polar orthorhombic HfO₂ (#29), complex of a La-on-Hf substitution and an Y-on-Hf substitution (LaHf–YHf), charge -1, spin 1/2, about C1 symmetry, nucleus: La with 8 O at 2.29 to 3.08 Å, part of the defect, 2.29 Å from the atom with the most spin | r2SCAN on HSE06 geometries (remark: this charge is never the stable one; the electron may be partly the host's own) | Voronoi spin population of the atom 0.036 electrons
4H-CSi (#186), complex of a vanadium-on-Si substitution and the H interstitial, 4H polytype, charge 0, spin 1, on the quasi-cubic site of Si, about Cs symmetry, nucleus: Si with 4 C at 1.85 to 1.93 Å, 2.76 Å from the atom with the most spin | PBEsol on HSE06 geometries | Voronoi spin population of the atom 0.024 electrons
wurtzite AlN (P63mc), Zr on Al's site next to a vacancy of N, charge +1, spin 1/2, about Cs symmetry, nucleus: Zr with 4 N at 2.04 to 2.79 Å, part of the defect and with the most spin | DD-PBE0 on HSE06 geometries | Voronoi spin population of the atom 0.455 electrons
hexagonal La₂O₃ (#164), complex of a Si-on-La substitution and a native O interstitial (Si_La–Oᵢ), charge 0, spin 1/2, about C1 symmetry, nucleus: La with 8 O at 2.40 to 2.80 Å, 2.79 Å from the atom with the most spin, mean of 2 alike | DD-PBE0 on HSE06 geometries (remark: this charge is never the stable one) | Voronoi spin population of the atom -0.007 electrons
zinc-blende GaP (F-43m), Ge on P's site, charge 0, spin 1/2, about C1 symmetry, nucleus: P with 4 Ga at 2.35 to 2.37 Å, 3.91 Å from the atom with the most spin | r2SCAN on HSE06 geometries (remark: sensitive to the k-mesh) | Voronoi spin population of the atom 0.045 electrons
HfO₄Zr (#7), complex of a N-on-O substitution and a Ti-on-Hf substitution (NO–TiHf), polar orthorhombic phase, Hf and Zr in alternate (001) planes, charge 0, spin 1/2, on the O site with 2 Hf and 1 Zr at a mean 2.11 Å, about C1 symmetry, nucleus: O with 1 Hf at 2.05 Å, 1 Ti at 2.07 Å and 1 Zr at 2.16 Å, 2.62 Å from the atom with the most spin | r2SCAN on HSE06 geometries (remark: this charge is never the stable one) | Voronoi spin population of the atom 0.043 electrons
beta-Si3N4 (P63/m), Nb on Si's site, charge -1, spin 1, about Cs symmetry, nucleus: Si with 4 N at 1.67 to 1.76 Å, 3.02 Å from the atom with the most spin, mean of 2 alike | r2SCAN on HSE06 geometries | Voronoi spin population of the atom 0.035 electrons
Si-I, complex of a substitutional Bi dopant and a substitutional Pt dopant (BiSi–PtSi), charge 0, spin 1/2, about Cs symmetry, nucleus: Bi with 3 Si at 2.62 to 2.63 Å and 1 Pt at 2.65 Å, part of the defect, 2.65 Å from the atom with the most spin | r2SCAN on HSE06 geometries (remark: the ground state is unsure) | Voronoi spin population of the atom 0.131 electrons